When Ti2WAl (P4/mmm) is calculated with DFT (PBEsol), the lowest zone-center optical phonon frequency (negative if imaginary) is 189.4 cm⁻¹.

We ran HISS on Pt_Rh in MgTiIrRh (F-43m) (on 1 of 8 sublattice sites) and found that its near-Fermi-level density of states (DOS, window half-width ≈ 0.4 eV) is 0.234 states/eV per atom.

When Al_Nb in Nb3S4 (P63/m) (on 1 of 12 sublattice sites) is calculated with DFT (r2SCAN), the lattice parameter a is 9.626 Å, the unit-cell edge length c is 3.412 Å, the ⟨d⟩ from the doped site to its 8 NNs is 2.660 Å and the relative change in volume per atom is 1.091 %.

We ran HLE16 on H_O in AgNCO (P21/m) (on 1 of 8 sublattice sites) and found that its total spin moment per cell is 1 μ_B and its largest atomic spin magnetic moment is 0.434 μ_B.